First-principles data

Formula, Case, Functional, Remark, Result
(101)-oriented α-cristobalite SiO₂ with a single-silanol surface concentration of 4.9 × 10¹⁴ cm⁻², "O atom (in Cl3GaHHfO2; bonded to Ga and Hf) of the adsorbed product of the step Ga-O-H* + HfCl4 → Ga-O-HfCl3* + HCl (earlier: GaMe3 binds at O-H and loses Me as CH4, then H2O replaces the grafted group's Me with OH, releasing CH4 (twice)), adsorption density 0.61 nm⁻²", HSE06 ΔSCF on r2SCAN+rVV10 geometries, not checked against measurements; the product may have lower forms, shift in O 1s core ionisation energy relative to oxygen attached to 2 H in H₂O gas -3.39 eV
the gas-phase dissociation GaMe3(NHMe2) → GaMe3 + HNMe2, -, PBE0-D3(BJ)//ωB97X-D3(BJ), not checked against measurements, BDE at 0 K 0.84 eV
beta-Si₃N₄ (0001) surface bearing 6.0 NH₂ and 6.0 NH per nm², "etch step (*N)2(*NH)Si(NH2) + SF4(g) → (*N)2(*NH)SiF + SF3(NH2)(g) (SF4 replacing NH2), 1.50 nm^2 surface supercell", transition-state theory on rev-vdW-DF2//r2SCAN+rVV10, r2SCAN+rVV10 missed its lab check on barriers, log10 of the rate per empty site in s⁻¹ for gas-phase reactant at 1 Torr crossing the barrier at 25 °C -13.7; log10 of the rate per empty site in s⁻¹ for gas-phase reactant at 1 Torr crossing the barrier at 250 °C -7.9; log10 of the rate per empty site in s⁻¹ for gas-phase reactant at 1 Torr crossing the barrier at 600 °C -4.7; log10 of the kinetic constant in s⁻¹ for the adsorbed molecule passing over the barrier at 25 °C -11.7; log10 of the kinetic constant in s⁻¹ for the adsorbed molecule passing over the barrier at 250 °C -1.8; log10 of the kinetic constant in s⁻¹ for the adsorbed molecule passing over the barrier at 600 °C 3.4
melt-quenched amorphous InGaZnO₄ (quench rate 3 K/ps), "O atom (bonded to 1 In and 2 Zn; 2.77 Å from the defect) at interstitial H (charge -1; as H on metal; nearest metals Zn at 1.8 Å, Zn at 2.0 Å, Ga at 2.0 Å, Ga at 2.8 Å and Zn at 3.1 Å)", LAK on r2SCAN geometries, such values missed their lab check; a learned potential made the glass; usually not the lowest form at this charge, NQCC C_Q for ¹⁷O 1.29 MHz
gas-phase ion-pair formation e⁻ + Nb(NtBu)(OH)2 → Nb(NtBu)(OH)⁺ + OH⁻ + e⁻, -, PBE0-D3(BJ)//ωB97X-D3(BJ), not checked against measurements, thermochemical threshold Eth(0 K) 9.88 eV
isolated neutral Cu–Ag diatomic system, "lowest electronic state found, head-on collision, vs. center-of-mass energy", scalar-relativistic r2SCAN, not checked against measurements, minimum approach distance at an energy of 1000 eV 0.614 angstrom; minimum approach distance at an energy of 3000 eV 0.4435 angstrom
the aqueous cleavage of the Si-N bond of Si(NH2)3-N(SiH3)2 (a cluster model of silicon nitride) by HF2⁻, "3 further explicit waters, etchant at 1 mol/L, associative path", r2SCAN-D4/SMD//B3LYP-D4, "this method missed its lab check; probably overstates the barrier, as another protonated group would leave first; ωB97M-V's Si-N barriers are far below those from measured etch rates", maximum Gibbs energy rise from the reactants or any minimum to a later transition state at 25 °C 77.5 kJ/mol; common logarithm of the transition-state theory (TST) rate per bond per second in 1 molar etchant at 25 °C -0.8
elementary step cyclo[CH₂CH₂CH₂CH₂CH]* → cyclo[CH₂CH₂CH₂CHCH]* + H* on the Al/Sc-terminated Al₃Sc(111) surface, -, rev-vdW-DF2, this method missed its lab check, "intrinsic activation energy of the surface step, from the adsorbed reactant 0.64 eV"